Computed values

Within r2SCAN+rVV10, Ba2AgTe in Cmcm is found to have a DOS at EF with SOC of 0.72 per eV per atom.

IO₆Sr₂ in P4/mnc, no. 128 was studied in r2SCAN meta-GGA, where its DOS at EF with SOC equals 0.12 per eV per atom.

AuScZnZr in Pmm2, no. 25 was studied in r2SCAN meta-GGA, where its DOS at EF with SOC equals 0.56 per eV per atom.

Within r2SCAN meta-GGA, MgSnSr in P6₃/mmc, no. 194 is found to have a DOS at EF with SOC of 0.10 per eV per atom.

Within r2SCAN meta-GGA, Ca₂FePt₂ in Immm, no. 71 is found to have a DOS at EF with SOC of 0.44 per eV per atom and a cohesive energy with SOC of 4.52 eV atom⁻¹.

BaHfPt in P4/nmm, no. 129 was studied in r2SCAN meta-GGA, where its DOS at EF with SOC equals 1.02 per eV per atom.

Au₇Ba₂Ge in P4̄m2, no. 115 was studied in r2SCAN meta-GGA, where its DOS at EF with SOC equals 0.27 per eV per atom.

Within r2SCAN meta-GGA, Ir₃Sn₂Sr in P6/mmm, no. 191 is found to have a DOS at EF with SOC of 0.41 per eV per atom.

Am₄LaN₅ in I4/m, no. 87 was studied in r2SCAN meta-GGA, where its DOS at EF with SOC equals 0.98 per eV per atom.

Within r2SCAN meta-GGA, CuMgPtTi in F4̄3m, no. 216 is found to have a DOS at EF with SOC of 0.71 per eV per atom and a cohesive energy with SOC of 4.41 eV atom⁻¹.

Within r2SCAN meta-GGA, silver(I) tellurate in Pbam, no. 55 is found to have a DOS at EF with SOC of 0.03 per eV per atom.

Within r2SCAN meta-GGA, Ca₄Pt₂Sr in P2₁/m, no. 11 is found to have a DOS at EF with SOC of 0.43 per eV per atom.

AlNbPdPt in P4mm, no. 99 was studied in r2SCAN meta-GGA, where its DOS at EF with SOC equals 0.57 per eV per atom.

Within r2SCAN+rVV10, CdCsSb in P4/nmm, no. 129 is found to have a DOS at EF with SOC of 0.09 per eV per atom.

Ba₄I₂PdS in P2/m, no. 10 was studied in r2SCAN+rVV10, where its DOS at EF with SOC equals 0.52 per eV per atom.

Within r2SCAN meta-GGA, Ge₄Pt₃RhY₂ in P4̄m2, no. 115 is found to have a DOS at EF with SOC of 0.46 per eV per atom.